Simulation summary

LaZn3Ti4O12 (space group Im-3, #204)
functional: DFT-HSE06
computed band gap in one spin channel: 4.12 eV

La3Ti4O12 (space group Amm2, #38)
functional: DFT-HSE06
computed band gap in one spin channel: 4.29 eV